DFT results

At the PBEsol level, Si: the Si(001) surface with 2 Cl and 2 H added, structure 5984ec shows a total energy change from the initial state of 0.03 eV.